Calculated properties

At the r2SCAN on r2SCAN+rVV10 geometries level, a substrate-free HfO₂ film 5 cation layers thick, cut parallel to the (101) plane of the tetragonal P42/nmc crystal (planes indexed in a 3.6 Å × 3.6 Å × 5.2 Å cell, peroxide-type O adatom coverage of 4 per 45 Å² cell on each face) (remark: not checked against measurements; the film left that phase as it relaxed, and what it became depends on the search) shows a surface excess energy per unit area relative to the parent crystal and gaseous O₂ at 0 K, averaged over both sides of 1.987 J m-2, an energy with respect to the bulk monoclinic (P21/c) phase and isolated O₂ at 0 K of 702.0 meV per cation, a ΔE per O added as peroxide (from bare film + O₂, ΔE < 0 favourable) of 0.468 eV and a magnitude of the vacuum potential step across the slab of 0.14 eV.
According to optB88-vdW//rev-vdW-DF2, COH(a) → CO(a) + H(a) on CoAl(110)-Al/Co (remark: the same calculation in rev-vdW-DF2 missed its lab check) has an Ea from the adsorbed reactant of 0.93 eV.
At the optB88-vdW//r2SCAN+rVV10 level, the reaction O-H* + Mo(NtBu)2(NMe2)2 → O-Mo(NtBu)2(NMe2)* + HNMe2 (Mo(NtBu)2(NMe2)2 = bis(tert-butylimido)bis(dimethylamido)molybdenum) on β-Si₃N₄(0001) surface with OH and NH densities of 6.0 and 6.0 nm⁻², respectively (slab cell with a surface area of 1.50 nm²) (remark: r2SCAN+rVV10 missed its lab check on barriers; a lower path may exist; the saddle may be that of another motion; the slab has a lower form) shows an Ea from the adsorbed state of 0.01 eV and a saddle-point energy relative to the isolated reactants of -1.29 eV.
According to r2SCAN+rVV10, wurtzite AlN with Zn on 16.7% of the cation sites and Ti on 16.7% of the cation sites ((0001) film at 0% biaxial strain, one quasi-random Al32Zn8Ti8N48 cell, single domain) has an e33^clamped-ion of -0.71 C/m2, a relaxed-ion minus clamped-ion piezoelectric constant e33 of 2.32 C/m2 and an unrelaxed-ion elastic constant C33 of 422 GPa.
According to r2SCAN+rVV10, (3-aminopropyl)triethoxysilane adsorbed on hydroxylated anatase TiO2(001), with 4.7 terminal OH per nm² (non-dissociative adsorption, θ = 0.78 nm⁻²) (remark: the real surface's reconstruction is left out) has a distortion energy of the surface on adsorption of 0.58 eV, a distortion energy of the adsorbate, E_dist,ads of 0.15 eV, a ΔE_int of the deformed adsorbate and slab of -2.59 eV and a nonlocal vdW term of the adsorption energy of -0.67 eV.
At the B3LYP-D4/C-PCM level, the splitting of WO₂(OH)-OWO₂OH (WO₃ model cluster) at the W–O bond by H₂O₂ (its O–O bond remaining unbroken) under aqueous conditions (3 added explicit waters, c(etchant) = 1 mol/L, via initial addition of the new group to the metal) (remark: this method missed its lab check; a lower path may exist; the metal has fewer neighbors than in many solids, so may react far more easily than its film; the metal may hold too few waters; ωB97M-V's barriers on metals are below measured ones; forms with a further bridge, which can be much lower, were left out) shows a Gibbs free energy increase at 25 °C between the two points that define the ωB97M-V barrier of 52.8 kJ/mol.
According to rev-vdW-DF2//r2SCAN+rVV10, the etch step (*O)Si(CH3)3 + HF(g) → *OH + SiF(CH3)3(g) (HF breaking the last Si-O back bond) on hydroxylated (101) face of α-cristobalite (SiO₂) bearing 4.9 Q³ silanols per nm² (1.63 nm² slab model) (remark: r2SCAN+rVV10 missed its lab check on barriers; a lower path may exist) has an energy barrier from the adsorbed reactants to the transition state of 1.37 eV, a ΔETS vs. isolated reactants of 0.71 eV and a reverse barrier from the adsorbed products of 1.36 eV.
At the PBE0-D3(BJ) level, gaseous TiCl3(NCO) shows a dipole moment of the molecule, μ of 0.08 D, a highest occupied molecular orbital eigenvalue, ε_HOMO of -9.38 eV, a calculated frontier orbital energy gap of 5.73 eV, a ZPVE of 47.0 kJ/mol, a S° at T = 298 K of 398 J/(mol K) and a harmonic frequency of the mode with the highest IR intensity of 2347 cm-1.
At the r2SCAN + Boltzmann transport with a constant mean free path level, AuCu3-type MgPd₃ (after r2SCAN structural relaxation) (remark: this method missed its lab check; the bands' parts of the mean Hall coefficient nearly cancel, so unequal scattering could change even its sign) shows an apparent carrier concentration from the magnitude of the mean Hall coefficient at 295 K of 26.6 ×10²² cm⁻³ and a Hall mobility at 295 K normalized to a 1 nm mean free path of 0.285 cm2/V·s.
At the ωB97M-V//ωB97X-D3(BJ) level, the gas-phase reaction PCl₂(NCO)⁻ → PCl(NCO)⁻ + Cl (remark: not checked against measurements) shows a dissociation energy D_0 of 3.04 eV.
At the DFT-r2SCAN level, a Ga atom (neighbours O at 1.76, 1.77 and 1.80 Å; nearest metal Ga at 3.07 Å; 2.54 Å from the defect) at an O vacancy (charge +2; the missing O was bonded to 1 In, 1 Ga and 1 Zn; nearest metals Zn at 1.9 Å, In at 2.2 Å, Ga at 2.5 Å, Ga at 3.2 Å and Ga at 3.3 Å) in amorphous InGaZnO4 of low density (4.75 g/cm³) (remark: such values missed their lab check; a learned potential made the glass) shows a ⁷¹Ga quadrupole coupling constant (C_Q) of 60.1 MHz and a quadrupolar asymmetry parameter ηQ of 0.19.
According to PBE0-D3(BJ)//ωB97X-D3(BJ), gaseous SiH2=NH (name: silanimine) (remark: this method's mean absolute error is over its lab check's limit) has an EA_ad of 0.55 eV.
According to r2SCAN+rVV10//rev-vdW-DF2, solid Nb(NEt2)5 (molecules packed in space group P1, Z(primitive) = 3) (remark: the same calculation in rev-vdW-DF2 missed its lab check on differences between like compounds) has a static sublimation energy without vibrational contributions of 145.3 kJ/mol and a ΔH_sub(298 K) estimated as ΔE_static − 2RT of 140.3 kJ/mol.
At the HSE06 at r2SCAN's lattice level, Cᵢ in AlN (aluminium nitride) (charge -2, Cs symmetry, local vibrational mode: the 2nd highest of 2) (remark: may lie within the host's longitudinal optical band) shows a harm. freq. of 914 cm-1.
According to rev-vdW-DF2, MoOCl₄* + Zn* → MoOCl₃* + ZnCl* on Mo(110) (14.3 Zn/nm² precoverage) (lateral cell area: 1.12 nm²) (remark: the barrier may be too low, as DFT didn't follow the whole path; DFT didn't follow the whole path) has a d(Mo–Cl) at the transition state for the bond being cleaved of 2.46 Å, a transition-state Cl–Zn distance for the bond being formed of 2.68 Å, a modulus of the imaginary harmonic frequency of the transition structure on a rigid slab of 16 cm-1, a net charge on the adsorbate at the saddle point (Bader partitioning) of -1.01 e and a zero-point energy contribution to the forward activation barrier of -0.02 eV.
At the PBEsol ΔSCF on r2SCAN geometries level, Ga on Hf's site next to a vacancy of O in HfZrO4 in Pc (polar orthorhombic phase, Hf and Zr in alternate (001) planes, charge -1, on the O site with 2 Hf at 2.04 to 2.14 Å and 1 Zr at 2.17 Å, atom: O with 1 Ga at 2.14 Å, 2 Zr at 2.17 to 2.22 Å and 1 Hf at 2.23 Å, 2.1 Å from the defect) (remark: such values missed their lab check) shows an O 1s XPS chemical shift vs. the equivalent site in the defect-free crystal of -0.50 eV and an O 1s core-level shift with respect to the site-averaged pristine bulk value of -0.28 eV.